First-principles data

At the r²SCAN level, the B2 ZrCo (211) surface shows a work function of 3.61 eV.

At the r²SCAN level, the orthorhombic Pr<sub>3</sub>Pd<sub>4</sub>Ge<sub>4</sub> (103) surface (space group Immm, orthorhombic) shows a work function of 3.25 eV.

At the r2SCAN+rVV10 level, the O1-LiTiS<sub>2</sub> (10-12) surface shows a work function of 4.07 eV.

According to PBEsol, the cubic VIrBe<sub>4</sub> (110) surface (space group F-43m, cubic) has a work function of 4.64 eV.

According to r²SCAN, the cubic Mn<sub>3</sub>CoSi (210) surface (space group P2<sub>1</sub>3, cubic) has a work function of 4.19 eV.

According to r²SCAN, the (100) surface of Sc6Te2S (space group P21/c) has a work function of 3.21 eV.

According to r²SCAN, the orthorhombic HoIrSi<sub>2</sub> (101) surface (space group Cmcm, orthorhombic) has a work function of 4.36 eV.

According to r²SCAN, the hexagonal Mn<sub>5</sub>Ga<sub>3</sub> (10-12) surface (space group P6<sub>3</sub>/mcm, hexagonal) has a work function of 4.39 eV.

Experimentally, NbN (phase not stated) has a work function of 3.92 eV. At the r²SCAN level, the delta′-NbN (20-21) surface shows a work function of 3.67 eV.

At the r²SCAN level, the orthorhombic Ta<sub>5</sub>B<sub>6</sub> (131) surface (space group Cmmm, orthorhombic) shows a work function of 4.37 eV.

At the r²SCAN level, the orthorhombic YSc<sub>2</sub>S<sub>4</sub> (130) surface (space group Cmcm, orthorhombic) shows a work function of 3.02 eV.

At the r2SCAN+rVV10 level, the rhombohedral Sn<sub>4</sub>SbTe<sub>3</sub> (01-15) surface (space group R-3m, rhombohedral) shows a work function of 4.52 eV.